DFT results

compound; symmetry; case; method; remark; result
ZrSnS4; -; two-dimensional structure; MACE-MPA-0 (machine-learned potential); -; lowest optical phonon at the zone centre (negative if imaginary) 50.95 cm⁻¹
Rb4Si2GeCS2; Cm, no. 8; +2.4% uniaxial strain along [100], other dimensions held; PBEsol+D3(BJ); -; mean electron mass 0.60 electron masses
NaTa3O8; Pmmn, no. 59; -1.2% uniaxial strain along [010]; SevenNet-0+D3(BJ) (machine-learned potential); -; "energy relative to the unstrained cell 0.740 meV/atom; uniaxial stress, positive in tension -1.381 GPa"
LiAgCSe3; Cc, no. 9; -; LAK; -; hole mass (harmonic mean over directions) 0.883 m_e
ordered In0.125Ga0.875P; P3m1, no. 156; +3% biaxial strain in the (0001) plane; PET-OMat-S (machine-learned potential); -; volume 23 Å³ per atom
ZrCrN2; P-6m2, no. 187; -; DFT (PBE); not the ground state; energy of formation -0.9 eV per atom
Ga2AlSb3; Pm; +2% uniaxial strain along [001], other dimensions held; HSE06@PBE; -; calculated band gap 0.8 eV
Y2ScTaO7; Cmmm; -; DFT (PBE); -; lowest optical phonon at the zone centre (negative if imaginary) -207.4 cm⁻¹
SnCdO2; P4mm, no. 99; at 3 GPa; rev-vdW-DF2; doubtful: the average over energy may be far from the value at the Fermi level itself, and can even change the other way; density of states within about 0.4 eV of the Fermi level 0.307 states/eV per atom
SnHfO4; Cmmm, no. 65; on the lattice of SnGeO4; PBE0; -; calculated band gap 5.8 eV
indium mononitride (InN); -; at 1.5 GPa; PET-MAD-S 1.6 (machine-learned potential); -; lowest optical phonon at the zone centre (negative if imaginary) 86.96 cm⁻¹
Ga7AlP3As5; Cm, no. 8; +1.6% biaxial strain in the (001) plane; DFT (PBEsol); -; "lattice constant a 13.30 Å; lattice constant b 4.009 Å; lattice constant c 13.53 Å; density 4.606 g/cm³; mean distance to the nearest neighbour 2.408 Å; shortest distance from As to its first shell of neighbours 2.431 Å"